Calculated properties

formula & case & method & remark & result \\
\hline
Ge–H bond of GeH(SiH$_{3}$)$_{2}$–H, a SiGe cluster model, cleaved by OH⁻ with N(CH$_{3}$)$_{4}$⁺ in water & with 3 extra waters treated explicitly, 1 mol L⁻¹ preassembled etchant, direct pathway involving no adduct & ωB97M-V/C-PCM//B3LYP-D4 & this method missed its lab check; no saddle was found, so a constrained structure stands in for it & free energy ΔG at 25 °C of the first activated complex, in which Ge-O forms as Ge-H breaks, taking the separated reactants as zero 128.0 kJ mol⁻¹ \\
aqueous reaction Si(NH$_{2}$)$_{2}$(OH)-N(SiH$_{3}$)$_{2}$ + HF + H$_{3}$PO$_{4}$ (Si–N cleavage, silicon nitride cluster model) & reactants plus 3 explicit H2O, preformed etchant complex conc. 1 M, associative mechanism & ωB97M-V/C-PCM//B3LYP-D4 & this method missed its lab check; in ωB97M-V/SMD it lies below a neighboring minimum, so is no barrier from that side & first transition-state free energy referenced to the reactants at infinite separation (silicon–oxygen bond formation, 25 °C) 7.5 kJ mol⁻¹ \\
wet chemical oxidation of the Si-Sn bond in SiGeSn (cluster model SiH$_{2}$(OH)-SnH$_{3}$) by aqueous H$_{2}$O$_{2}$ & explicit solvation by 3 extra waters, 1 molar etchant, oxidation in more than one elementary step & r²SCAN-D4/SMD//B3LYP-D4 & this method missed its lab check; in ωB97M-V/SMD it lies below a neighboring minimum, so is no barrier from that side & ΔG(separated reactants → TS1) for Si-O formation with 2 H transfers at 25 °C 48.7 kJ mol⁻¹; Gibbs free energy of TS2 (2 H transfers) relative to the separated reactants at 25 °C 48.5 kJ mol⁻¹ \\
aqueous oxidation of the Si-Si bond of SiH(OH)-SiH2 in the ring SiH(OH)(SiH2)3 (a cluster model of amorphous silicon) by H2O2 & explicit solvation by 3 extra waters, 1 molar etchant, oxidation in more than one elementary step & ωB97M-V/C-PCM//B3LYP-D4 & this method missed its lab check; in ωB97M-V/SMD it lies below a neighboring minimum, so is no barrier from that side & ΔG at 25 °C from the separated reactants to the first transition state (Si–O bond formation with hydrogen transfer) 59.0 kJ mol⁻¹ \\
Si-H scission by HF (aq., Si(SiH$_{3}$)$_{3}$-H cluster for Si) & with 4 extra explicit water molecules and 1 M etchant, via an associative route & ωB97M-V/C-PCM//B3LYP-D4 & this method missed its lab check; the vibrations don't confirm a saddle & ΔG(separated reactants → TS1) for Si-F formation with 2 H transfers at 25 °C 102.4 kJ mol⁻¹ \\
neutral In–P bond hydrolysis in In(OH)$_{2}$(H$_{2}$O)–PH$_{2}$ (InP cluster model) in water & no further explicit solvent waters, etchant at 1 M, hydrolysis pathway & LC-ωPBE-D3(BJ)/SMD//B3LYP-D4 & this method missed its lab check; includes the metal's uptake of water; the metal may hold too few waters & Gibbs free energy of TS1 relative to the separated reactants (2 H transfers) at 25 °C 94.0 kJ mol⁻¹; Gibbs free energy of the intermediate (bond intact, no new ligand other than water on the metal) relative to the separated reactants at 25 °C 32.5 kJ mol⁻¹; ΔG$_{TS2}$ relative to the free reactants (In-P breaking, T = 25 °C) 47.4 kJ mol⁻¹ \\
the aqueous cleavage of the B-O bond of BF2-OSi(OH)3 (a cluster model of borosilicate glass) by F⁻ & 3 further explicit waters, etchant at 1 mol/L, associative path & ωB97M-V/C-PCM//B3LYP-D4 & this method missed its lab check; no saddle was found, so a constrained structure stands in for it & ΔG at 25 °C from the separated reactants to the first transition state (B–O bond formation with hydrogen transfer) -0.4 kJ mol⁻¹ \\
the aqueous cleavage of the Zr-O bond of Zr(OH)2F-OZr(OH)3 (a cluster model of ZrO2) by HF & 3 further explicit waters, etchant at 1 mol/L, a path on which the metal first binds the new group & r²SCAN-D4/SMD//B3LYP-D4 & this method missed its lab check; includes the metal's uptake of water; the metal may hold too few waters; forms with a further bridge, which can be much lower, were left out & first transition-state free energy referenced to the reactants at infinite separation (zirconium–fluorine bond formation, 25 °C) -57.2 kJ mol⁻¹; ΔG of the first intermediate (bond unbroken, new non-aqua ligand on the metal) vs. separated reactants at 25 °C -121.8 kJ mol⁻¹; Gibbs free energy of TS2 (2 H transfers) relative to the separated reactants at 25 °C -77.3 kJ mol⁻¹; Gibbs energy of the 2nd intermediate with respect to the infinitely separated reactants at 25 °C (bond retained, new group other than water coordinated to the metal) -122.4 kJ mol⁻¹; ΔG(TS3, Zr–O cleavage) vs. separated reactants at 25 °C -78.6 kJ mol⁻¹ \\